Relaxed structures from a DFT study of the gas-phase ligand exchange Ru(dmpd)2 + AlCl3 → Ru(dmpd)Cl + Al(dmpd)Cl2; dmpd: 2,4-dimethylpentadienyl

They can include metastable forms and fragments. Learned potentials proposed many of the starting structures.

The reactants' complex (1 Al, 14 C, 3 Cl, 22 H and 1 Ru atoms, singlet), relaxed in ωB97X-D3(BJ):
41
pbc="F F F"
Ru -0.158 -0.312 -0.041
C 1.463 -1.317 1.027
H 2.323 -1.695 0.469
H 1.087 -2.041 1.753
C 1.491 0.078 1.33
C 2.727 0.901 1.052
H 3.291 1.014 1.992
H 2.487 1.907 0.676
H 3.386 0.394 0.337
C 0.342 0.771 1.826
H 0.452 1.854 1.945
C -0.982 0.265 1.903
C -1.257 -1.12 1.657
H -2.316 -1.38 1.558
H -0.709 -1.857 2.237
C -2.105 1.219 2.225
H -2.376 1.079 3.284
H -1.827 2.272 2.082
H -3.002 0.993 1.634
C 0.098 -1.258 -2.032
H -0.847 -1.27 -2.568
H 0.693 -2.151 -2.22
C 0.865 -0.056 -1.969
C 2.35 -0.09 -2.222
H 2.864 0.803 -1.843
H 2.796 -0.992 -1.776
H 2.523 -0.15 -3.309
C 0.226 1.167 -1.644
H 0.861 2.055 -1.562
C -1.132 1.318 -1.207
C -2.032 0.233 -1.067
H -2.927 0.448 -0.476
H -2.193 -0.55 -1.8
C -1.515 2.697 -0.716
H -1.715 3.328 -1.597
H -2.434 2.673 -0.119
H -0.714 3.176 -0.133
Al -0.447 -2.955 -0.146
Cl -2.25 -3.303 -1.266
Cl -0.685 -4.145 1.657
Cl 1.298 -4.001 -0.933

An intermediate (1 Al, 14 C, 3 Cl, 22 H and 1 Ru atoms, singlet), relaxed in ωB97X-D3(BJ):
41
pbc="F F F"
Ru -0.573 -0.237 -0.425
C 1.001 -2.188 2.038
H 1.815 -2.629 2.636
H 0.12 -2.059 2.678
C 1.478 -0.94 1.425
C 2.922 -0.964 0.98
H 3.555 -1.315 1.809
H 3.276 0.026 0.662
H 3.055 -1.682 0.157
C 0.827 0.283 1.331
H 1.472 1.126 1.065
C -0.56 0.672 1.538
C -1.629 -0.245 1.496
H -2.64 0.166 1.581
H -1.532 -1.28 1.817
C -0.802 2.137 1.816
H -0.545 2.335 2.87
H -0.173 2.791 1.194
H -1.856 2.407 1.679
C 0.51 -0.597 -2.29
H -0.231 -0.96 -2.998
H 1.428 -1.193 -2.265
C 0.643 0.769 -1.95
C 2.016 1.364 -1.743
H 2.029 2.149 -0.973
H 2.743 0.585 -1.478
H 2.348 1.814 -2.694
C -0.481 1.586 -1.6
H -0.252 2.596 -1.245
C -1.841 1.162 -1.458
C -2.231 -0.174 -1.757
H -3.211 -0.474 -1.37
H -1.972 -0.656 -2.699
C -2.842 2.126 -0.87
H -3.492 2.492 -1.681
H -3.488 1.622 -0.137
H -2.368 2.995 -0.397
Al 0.576 -3.607 0.716
Cl -0.188 -5.357 1.636
Cl -1.051 -2.635 -0.416
Cl 2.144 -4.008 -0.679
